When Rh₃Te₄ (rhodium telluride) [C2/m] is calculated with r2SCAN, for the best-conducting or the mean polarisation, the energy of the lowest plasmon for the best-conducting or the mean polarisation is 20.06 eV.
We ran DFT (r2SCAN) on LiRaCl3 [I4/mcm] and found that its net magnetic moment is 0.00 μB/atom.